According to HSE06+D3(BJ), orthorhombic SbAs (antimony arsenide) [Pmma] (Pmma-type order, 67% pairs of dissimilar atoms) (remark: doubtful: it includes the strain energy of another functional's geometry) has a total energy with respect to the Imm2-ordered phase of 58.70 meV/atom.

At the SevenNet-l3i5+D3(BJ) (machine-learned potential) level, MgCd2Zn2O5 [P1] (Cm order) shows a total energy with respect to the Imm2-ordered phase of 6.379 meV/atom.

According to B1WC, Cd3S2Te [Cc] (remark: doubtful: it includes the strain energy of another functional's geometry) has a total energy with respect to the Imm2-ordered phase of -2.023 meV/atom.

At the GGA-PBEsol level, monoclinic Ag3Pd5 [C2/m] (C2/m-type order, 54% pairs of dissimilar atoms) shows a total energy with respect to the Imm2-ordered phase of -0.246 meV/atom.